{"compound": "D022 Ga3Nb", "system": "under uniaxial strain of +1.6% in the [001] direction, other dimensions fixed", "method": "HSE06", "lowest zone-centre optic mode frequency (negative when imaginary) [cm⁻¹]": 87.86}